bilayer of GaSe-type Ga2SSe (Se-Ga-Ga-S from the bottom) on SnS2 in AbC CaaC stacking, bottom-up stacking notation, uppercase anions, strained into a commensurate 1×1 cell; r2SCAN+rVV10 (remark: not checked against measurements); energy relative to AbC AbbA stacking 66.51 meV per unit cell; interlayer distance between facing atomic planes 3.858 Å; potential step (top vacuum minus bottom vacuum) -213.6 mV
parallel bilayer of GaSe-type AlS on HfS2 with its upper layer shifted 1/6 of the cell's long diagonal from AbC CaaC stacking, labels start at the bottom plane, anions in upper case, common lattice imposed by strain, AbC AbbA falls at 1/3; r2SCAN+rVV10 (remark: not checked against measurements); energy relative to AbC AbbA stacking 40.52 meV per unit cell; interlayer distance between facing atomic planes 3.468 Å; potential step (top vacuum minus bottom vacuum) 97.9 mV
bilayer of GaSe-type GaInS2 (S-Ga-In-S from the bottom) on HfSe2 in AbC BccB stacking, bottom-up stacking notation, uppercase anions, strained into a commensurate 1×1 cell; optB86b-vdW (remark: not checked against measurements; sensitive to the choice of valence shells); energy relative to AbC AbbA stacking 20.27 meV per unit cell; interlayer distance between facing atomic planes 3.162 Å
a bilayer of GaSe-type GaInS2 (S-In-Ga-S from the bottom) on SnS2 midway between AbC AbbA and AbC BccB stacking, sites lettered from the bottom, anions in capitals, strained to a common lattice; HSE06-D3(BJ) on r2SCAN+rVV10 geometries (remark: not checked against measurements; sensitive to the layer spacing, which this method didn't relax); energy relative to AbC AbbA stacking 21.92 meV per unit cell
P-AlSe/ZrS2 with GaSe-type AlSe above ZrS2, AbC BccB stacking, bottom-up stacking notation, uppercase anions, strained into a commensurate 1×1 cell; r2SCAN+rVV10 (remark: not checked against measurements); energy relative to AbC AbbA stacking 10.91 meV per unit cell; interlayer distance between facing atomic planes 3.255 Å; potential step (top vacuum minus bottom vacuum) 70.8 mV; rigid-layer shear (C) mode frequency 13.6 cm⁻¹; interlayer breathing mode frequency in the rigid-layer approximation 33.0 cm⁻¹; electron transfer from the bottom layer to the top layer -2.05 ×10¹² cm⁻²
parallel bilayer of GaSe-type AlSe on PtSe2 with its upper layer shifted 5/12 of the cell's long diagonal from AbC CaaC stacking, labels start at the bottom plane, anions in upper case, common lattice imposed by strain, AbC AbbA falls at 1/3; r2SCAN+rVV10 (remark: not checked against measurements); energy relative to AbC AbbA stacking 8.22 meV per unit cell; interlayer distance between facing atomic planes 3.303 Å; potential step (top vacuum minus bottom vacuum) 207.5 mV
a parallel bilayer of GaSe-type AlSe on HfSe2 in AbC CaaC stacking, sites lettered from the bottom, anions in capitals, strained to a common lattice; LDA (remark: not checked against measurements); energy relative to AbC AbbA stacking 67.96 meV per unit cell; interlayer distance between facing atomic planes 3.648 Å; potential step (top vacuum minus bottom vacuum) 168.4 mV